| Formula | Space group | System | Functional | Result |
|---|---|---|---|---|
| graphite (C) | P63/mmc, No. 194 | +0.5% biaxial strain parallel to (0001) | GFN1-xTB (tight binding) | strain energy 1.975 meV/atom; mean in-plane normal stress in the tension-positive convention 7.323 GPa |
| 2H-SiC | P63mc, No. 186 | +4.5% (10-10) biaxial strain, out-of-plane dimension fixed | GFN1-xTB (tight binding) | strain energy 66.31 meV/atom; mean in-plane normal stress in the tension-positive convention 18.96 GPa |
| GeC | R-3m, No. 166 | +2.4% axial strain along [0001] at fixed cross-section | PET-OMAD-S (machine-learned potential) | strain energy 10.05 meV/atom; longitudinal stress in uniaxial tension (+) or compression (−) 9.578 GPa |
| ordered Mg0.5Zn0.5O | R-3m, No. 166 | +4.5% (0001) biaxial strain, out-of-plane dimension fixed | PBE+D3(BJ) | strain energy 45.47 meV/atom; mean in-plane normal stress in the tension-positive convention 15.03 GPa |